{"compound": "SnPtS4", "space_group": "Pma2", "method": "MVS", "CBM effective mass [m0]": 0.76}
{"compound": "PbZn2O3", "space_group": "Immm", "system": "at a pressure of 2.5 GPa", "method": "PBEsol+U", "CBM effective mass [m0]": 0.92}
{"compound": "Ba2Cu2Cd2Te5", "space_group": "P1", "system": "at a pressure of 0.5 GPa", "method": "r²SCAN", "CBM effective mass [m0]": 0.37}
{"compound": "Al3Se2S", "space_group": "P3m1", "method": "r2SCAN+D3(BJ)", "CBM effective mass [m0]": 0.54}
{"compound": "NaCl-type SrO", "system": "(110) in-plane biaxial strain of +2%", "experimental value": "unstrained SrO (Fm-3m): electron mass 0.77 m_e (polaron, Hall mobility)", "method": "HSE", "CBM effective mass [m0]": 0.51}
{"compound": "Ag3CuS2", "space_group": "I41/a", "system": "+1.6% biaxial strain in the (001) plane", "method": "PBEsol+D3(BJ)", "CBM effective mass [m0]": 0.44}
{"compound": "ordered In0.25Ga0.75P", "space_group": "P-4m2", "system": "constrained to the InAl3P4 lattice", "method": "r²SCAN", "remark": "doubtful", "CBM effective mass [m0]": 0.20}
{"compound": "Cs2HfClBr5", "space_group": "I4mm", "method": "r²SCAN", "remark": "doubtful", "CBM effective mass [m0]": 1.59}